First-principles data

HfTi4Al (Cmmm) by DFT (r2SCAN) => formation energy -0.1 eV per atom
NbFeRhPt (Pmmm) by DFT (r2SCAN) => R(450 nm) 63 %, R(550 nm) 65 %, R(633 nm) 65 %, R(650 nm) 64 %
cubic PuAl3 by DFT (r2SCAN) => imaginary part of the interband dielectric function at 0.5 eV 54, imaginary part of the interband dielectric function at 0.75 eV 44, imaginary part of the interband dielectric function at 1 eV 35, imaginary part of the interband dielectric function at 1.25 eV 37, imaginary part of the interband dielectric function at 1.5 eV 33, imaginary part of the interband dielectric function at 2 eV 22
C2H11N2O4P (P21/c) by r2SCAN+rVV10 => ΔE_hull 61 meV atom⁻¹, E_coh 4.13 eV per atom, calculated density 1.62 g/cc
Ag2ScF5 (Pnma) by DFT (r2SCAN) => energy separation between the two highest valence bands 0.00 eV
Rb(H2SO4)(HSO4) (P21/c) by DFT (r2SCAN) => hole mass 12° off the c-axis 13 m0, m*_h,b 23 m0, effective hole mass along a direction tilted 12° from the normal to the b–c plane 24 m0
PbIrCl6 (P-1), 193Ir Mössbauer spectroscopy by r2SCAN+rVV10 => average isomer shift relative to Ir metal -1.05 mm/s
CoNi5Al6 (Cmmm) by DFT (r2SCAN) => Co–Al nearest-neighbor distance 2.47 Å, Ni–Al nearest-neighbor distance 2.47 Å
Ta5Ga (Cmmm) by DFT (r2SCAN) => modulus of rigidity (G) 65.0 GPa, modulus of elasticity in tension 175 GPa, Poisson's ratio σ 0.35, calculated density 15.4 g/cc, bulk modulus under hydrostatic loading 193 GPa, universal anisotropy 0.67
Zr2Ir3Al9 (Cmcm) by DFT (r2SCAN) => average Bader volume of Zr 15.7 Å^3, average Bader volume of Ir 37.7 Å^3, average Bader volume of Al 8.5 Å^3
Li4CoMn3O8 (C2/m) by r2SCAN+U shifted to the HSE06 gap => calculated excess of the optical onset over the energy gap 0.56 eV, E_onset (direct absorption, α = 10/μm) 2.96 eV, direct optical absorption coefficient α at λ = 589 nm 0.00 per μm, ideal solar cell efficiency η (thickness L = 0.5 μm, direct absorption) 11.4 %
Mg3Pd (Pmmn) by DFT (r2SCAN) => mean atoms-in-molecules (AIM) charge on Mg 1.40 e, mean atoms-in-molecules (AIM) charge on Pd -4.21 e
BaFe2(PO4)2 (P1) by r2SCAN+U shifted to the HSE06 gap => long-wavelength refractive index 1.77, ε_∞ 3.15, refractive index n (λ = 589 nm) 1.80, static electronic birefringence 0.038, Δn at 589 nm 0.050, Abbe number V_d 39
Ba4Zn3Si5 (P-6m2) by DFT (r2SCAN) (remark: metallic, and in good metals electrons carry most of the heat) => ratio of bulk to shear moduli (K/G) 1.55, longitudinal speed of sound 4.37 km/s, transverse sound velocity 2.57 km/s, average speed of sound 2.85 km/s, Debye temperature 285 K, minimum lattice thermal conductivity 0.59 W/(m·K)
inverse perovskite Sr3SbN by r2SCAN+rVV10 => antimony 5s occupation number per atom 1.8, centroid of the occupied Sb 5s PDOS (E_VBM = 0) -8.69 eV, antimony 5p occupation number per atom 4.9, centroid of the occupied Sb 5p PDOS (E_VBM = 0) -1.86 eV, nitrogen 2p occupation number per atom 4.9, centroid of the occupied N 2p PDOS (E_VBM = 0) -1.21 eV
BaLa3In4 (Pmma) by DFT (r2SCAN) => volume per atom 32 Å^3/atom
NiMn5(PO4)6 (R3) by r2SCAN+U => mean atoms-in-molecules (AIM) charge on Ni 1.47 e, mean atoms-in-molecules (AIM) charge on Mn 1.94 e, mean atoms-in-molecules (AIM) charge on P 3.89 e, mean atoms-in-molecules (AIM) charge on O -1.44 e
Cu3GeSe2S2 (C2) by DFT (r2SCAN) => wavelength of the dip in R(λ) 490 nm, reflectivity at the bottom of the spectral dip 20 %
Zr2TiPtN (P4/mmm) by DFT (r2SCAN) => EFG tensor eigenvalue V_zz for Zr -11.0 ×10²¹ V/m², electric field gradient asymmetry η at the zirconium nucleus 0.16, magnitude of the Zr quadrupole coupling constant 46.7 MHz, maximum zirconium nuclear quadrupole resonance (NQR) frequency 13.9 MHz, EFG tensor eigenvalue V_zz for Ti -10.0 ×10²¹ V/m², electric field gradient asymmetry η at the titanium nucleus 0.00
Ba8IrAu2 (C2/m) by r2SCAN+rVV10 => volume per atom 50 Å^3/atom
MgHf4N5 (I4/m) by DFT (r2SCAN) => EFG tensor eigenvalue V_zz for Mg -0.22 ×10²¹ V/m², electric field gradient asymmetry η at the magnesium nucleus 0.00, magnitude of the Mg quadrupole coupling constant 1.08 MHz, maximum magnesium nuclear quadrupole resonance (NQR) frequency 0.324 MHz, EFG tensor eigenvalue V_zz for Hf 2.96 ×10²¹ V/m², electric field gradient asymmetry η at the hafnium nucleus 0.52
RbAsTe2 (P1) by r2SCAN+rVV10 => volume per atom 37 Å^3/atom
calcium pyroselenite (C2/c) by hybrid DFT (HSE06) => calculated E_gap 4.9 eV
Ra4Ce3O10 (I4/mmm) by DFT (r2SCAN) => Ce–O nearest-neighbor distance 2.23 Å, Ra–O nearest-neighbor distance 2.67 Å